DFT results

near-interfacial V_O defect containing 2 added F atoms, a-HfO₂ on a-SiO₂, 5.5 Å into the a-HfO₂ from interface 1 by HSE06 (remark: one site in one model; shallow levels aren't counted) -> stable charge q between the valence and conduction band edges of a-HfO₂ 0.00 e